We ran r2SCAN on ZrPt3Si (Cmcm, no. 63) and found that its magnetic moment is 0.00 μB/atom.

When AgMo(PO4)F2 (P212121) is calculated with r²SCAN+rVV10, the magnetic moment is 0.22 μB/atom.

When Ag2Mn3(P2O7)2 (P-1, no. 2) is calculated with r²SCAN+U, the magnetic moment is 0.00 μB/atom.

When BaMnGe (P4/nmm, no. 129) is calculated with r2SCAN, the magnetic moment is 0.00 μB/atom.

We ran HSE06 on SrMgFe4O8 (P21) and found that its magnetic moment is 0.00 μB/atom.

We ran r2SCAN on Ag2CdGeO4 (P-1, no. 2) and found that its magnetic moment is 0.00 μB/atom.

We ran r²SCANh on GaRuO4 (I4_1md, no. 109) and found that its magnetic moment is 0.00 μB/atom.

We ran r2SCAN on Mo3Ge2 (I4/mmm, no. 139) and found that its magnetic moment is 0.00 μB/atom.

We ran r²SCAN+rVV10 on SnNbSe4 (C2/m) and found that its magnetic moment is 0.00 μB/atom.

When MgAl3O (P-3m1, no. 164) is calculated with r2SCAN, the magnetic moment is 0.00 μB/atom.

We ran r2SCAN on LaCr2Fe2Al8 (Fmmm, no. 69) and found that its magnetic moment is 0.33 μB/atom.

We ran r2SCAN on ScTi2C2N (I4/mmm, no. 139) and found that its magnetic moment is 0.00 μB/atom.

When Sr3PtN2S2 (Pm, no. 6) is calculated with r2SCAN, the magnetic moment is 0.01 μB/atom.

We ran r2SCAN on Li2Mg(CO3)2 (R-3) and found that its magnetic moment is 0.00 μB/atom.

When SrZn2MoN4 (Pna2_1, no. 33) is calculated with r2SCAN, the magnetic moment is 0.00 μB/atom.

When ScNiZn3Bi4 (P6_3/mmc, no. 194) is calculated with r²SCAN+rVV10, the magnetic moment is 0.00 μB/atom.

When Mn6CrO7 (P4_2/mmc, no. 131) is calculated with r²SCAN+U, the magnetic moment is 0.00 μB/atom.

We ran r2SCAN on Mg5O3 (P4/nmm, no. 129) and found that its magnetic moment is 0.00 μB/atom.

When Nb10V14GaSn7H2 (Cmmm, no. 65) is calculated with PBEsol, the magnetic moment is 0.00 μB/atom.

When scandium(III) sulfide (R-3, no. 148) is calculated with r2SCAN, the magnetic moment is 0.00 μB/atom.

We ran r²SCAN+rVV10 on GeSiSe4 (Pc) and found that its magnetic moment is 0.00 μB/atom.

When CsCl-type rubidium bromide (Pm-3m, no. 221) is calculated with r²SCAN+rVV10, the magnetic moment is 0.00 μB/atom.

We ran r2SCAN on KCo3Ru4O12 (P-1, no. 2) (remark: the magnetic order is undecided) and found that its magnetic moment is 0.20 μB/atom.

When B2 LuPd is calculated with r2SCAN, the magnetic moment is 0.00 μB/atom.

When Co15Ni2Pd (P-31m) is calculated with r2SCAN, the magnetic moment is 1.64 μB/atom.

We ran r²SCAN+rVV10 on RuNb2O7 (P6_3/mmc, no. 194) and found that its magnetic moment is 0.00 μB/atom.

When FeGa2AlN4 (P21) is calculated with r2SCAN, the magnetic moment is 0.00 μB/atom.

When NaTlFeSc2S5 (P3m1, no. 156) is calculated with r2SCAN, the magnetic moment is 0.00 μB/atom.

We ran r2SCAN on YFe2GeC (Cmcm, no. 63) and found that its magnetic moment is 0.00 μB/atom.

When WMo4Fe (P4/mmm, no. 123) is calculated with r2SCAN, the magnetic moment is 0.00 μB/atom.

When NiRh7S12 (P1) is calculated with r2SCAN (remark: the magnetic order is undecided), the magnetic moment is 0.05 μB/atom.

We ran r²SCAN+rVV10 on titanyl nitrate (C2, no. 5) and found that its magnetic moment is 0.00 μB/atom.